formula & space group & case & functional & surface energy γ [J/m^2] \\
\hline
(100)-oriented Ca2Rh2Sb surface & C2/c, No. 15 & slab thickness = 14.4 Å & MACE-MPA-0 (machine-learned potential) & 0.91 \\
(100)-oriented SrGaAlSe4 surface & P4/nbm, No. 125 & slab thickness = 3.8 Å & GGA-PBEsol & 0.28 \\